DFT results

Within AM05, PdCuSb2 (P-3m1) (remark: doubtful) is found to have an average electron speed at the Fermi level of 7.130 10⁵ m/s.

GaZn2 (P-3m1, no. 164) was studied in WC, where its average electron speed at the Fermi level equals 12.25 10⁵ m/s.

Within r2SCAN meta-GGA, ZrTaRu2 (P4/mmm) (remark: doubtful) is found to have an average electron speed at the Fermi level of 3.753 10⁵ m/s.

Within DFT (PBEsol), ZnCuHfSc (P4mm, no. 99) (remark: doubtful) is found to have an average electron speed at the Fermi level of 1.986 10⁵ m/s.